First-principles data

| Compound | Symmetry | Functional | Modulus of elasticity [GPa] |
|---|---|---|---|
| Pd3Pt3Ti2 | P6_3/mmc | r2SCAN | 268 |
| NbSbSi | P4/nmm | r2SCAN | 256 |
| CoV | Pm-3m | r2SCAN | 272 |